First-principles data

Q: What does DFT (r2SCAN) give for LuAu2In in Fm-3m?
A: The density of states within about 0.2 eV of the Fermi level is 0.383 states/eV per atom and the mean Fermi velocity is 9.428 10⁵ m/s.

Task: estimate the DFT (r2SCAN) result for orthorhombic CaTaNb2O6 in Amm2, No. 38 (remark: doubtful).
Answer: density of states within about 0.2 eV of the Fermi level 0.248 states/eV per atom